The reaction [C2H5O]* + Hf(MeCp)2Me(OMe) → Me* + [C2H5O]Hf(MeCp)2(OMe) (Hf(MeCp)2Me(OMe) = methoxo(methyl)bis(methylcyclopentadienyl)hafnium) at a full inhibitor layer of ethanol (bound by EtOH → C2H5O* + ½ H2; 5.7 per nm²), less one molecule per cell, on bare Ru(0001) (1.57 nm² cell) was studied in optB88-vdW//r2SCAN+rVV10 (remark: not checked against measurements), where its reaction energy (from the separated reactants to the adsorbed products) equals -0.71 eV.
The reaction MoCl5 → MoCl4* + Cl* at a full inhibitor layer of acetic acid (bound by AcOH + OH* → C2H3O2* + H2O; 6.7 per nm²), less one molecule per cell, on amorphous HfO2 with 6.7 OH per nm² (1.19 nm² cell) was studied in rev-vdW-DF2//r2SCAN+rVV10 (remark: not checked against measurements; one patch of a glass that a learned potential made; other bonds change too), where its reaction energy (from the separated reactants to the adsorbed products) equals 0.61 eV.
Within rev-vdW-DF2, the reaction Rh(EtCp)(cod)* → Rh(EtCp)* + cod* on Rh(111) (cod: 1,5-cyclooctadiene) (remark: this method puts whole depositions too far uphill) is found to have a reaction energy (each species adsorbed separately) of -1.35 eV.
Within r2SCAN+rVV10//rev-vdW-DF2, the reaction Al(N(CH3)2)(Me-amd)* → Al(N(CH3)2)* + Me-amd* on Al-terminated θ-CuAl2(001) (Me-amd: N,N'-dimethylacetamidinate) (remark: this method puts whole depositions too far uphill) is found to have a reaction energy (each species adsorbed separately) of 0.06 eV.
The ligand transfer F* + SiCl2(CH3)2 → Cl* + SiFCl(CH3)2, which hands Cl to a top La atom (originally bonded to 9 F) on (0001) LaF₃ (1.33 nm² cell) was studied in rev-vdW-DF2//r2SCAN+rVV10 (remark: not checked against measurements; other bonds change too), where its reaction energy (from the separated reactants to the separated products) equals -0.48 eV, its reaction energy (from the separated reactants to the adsorbed products, before desorption) equals -1.12 eV and its desorption energy of the gaseous product equals 0.65 eV.
The reaction O-H* + Zr(NEtMe)4 → O-Zr(NEtMe)3* + HNEtMe (first ligand exchange) on hydroxylated α-cristobalite SiO₂(101) with 4.9 single silanols per nm² (1.63 nm² cell) was studied in ωB97M-V//r2SCAN+rVV10 (remark: not checked against measurements; other bonds change too), where its reaction energy (from the separated reactants to the separated products) equals -2.97 eV, its reaction energy (from the separated reactants to the adsorbed products, before desorption) equals -3.27 eV and its desorption energy of the gaseous product equals 0.30 eV.
the step Si₃H₈* + I* → SiH₃SiH₂SiH₂* + HI* on NbSi₂(10-12) with Si termination was studied in rev-vdW-DF2 (remark: not checked against measurements), where its reaction energy (each species adsorbed separately) equals 0.98 eV.
Within rev-vdW-DF2//r2SCAN+rVV10, the etch step *AlF2 + *F → AlF3(g) (the Al is an adatom, and takes F from the terrace) on (110) surface of NiAl with 4.3 terrace F per nm² (0.92 nm² cell) (remark: not checked against measurements) is found to have a reaction energy (to the separated products) of 0.94 eV, a reaction energy (to the adsorbed products, before desorption) of -0.73 eV, a desorption energy of the gaseous product of 1.67 eV, a reaction energy (to the adsorbed product in its lowest form found) of -0.98 eV and a desorption energy of the gaseous product (from its lowest adsorbed form found) of 1.92 eV.